## α-cristobalite SiO2(101) surface with 4.9 single silanol groups per nm², band of the bend of OH bonded to Si (mixed with the bend of OH bonded to Ge; the highest in wavenumber of 3 such; one mode per cell) at the reacting site before the step Ge-O-H* + Hf(NMe2)4 → Ge-O-Hf(NMe2)3* + HNMe2 (earlier: GeCl4 binds at O-H and loses Cl as HCl, then H2O replaces the grafted group's Cl with OH, releasing HCl (three times)), simulation cell of 1.6 nm²
PBEsol results
remark: not checked against measurements; rough, from few k-points
infrared intensity (per cell, summed over both in-plane directions): 1.6 km/mol